r²SCAN+rVV10 run on wz-GaN:Ca,Hf with 8.33% Ca and 8.33% Hf as percentages of all cation sites, (0001) film at -2% biaxial strain, one quasi-random Ga40Ca4Hf4N48 cell finished: mean Born effective charge of Ga (perpendicular to c) = 2.64 e, mean Born effective charge of Ga (along c) = 2.79 e, mean Born effective charge of Ca (perpendicular to c) = 2.22 e, mean Born effective charge of Ca (along c) = 2.36 e, mean Born effective charge of Hf (perpendicular to c) = 3.59 e, mean Born effective charge of Hf (along c) = 4.06 e
r²SCAN+rVV10 run on wurtzite GaN with Mg on 8.33% of the cation sites and Ta on 4.17% of the cation sites, stress-free, one quasi-random Ga42Mg4Ta2N48 cell finished: mean Born effective charge of Ga (perpendicular to c) = 2.66 e, mean Born effective charge of Ga (along c) = 2.78 e, mean Born effective charge of Mg (perpendicular to c) = 1.90 e, mean Born effective charge of Mg (along c) = 2.00 e, mean Born effective charge of Ta (perpendicular to c) = 3.54 e, mean Born effective charge of Ta (along c) = 4.17 e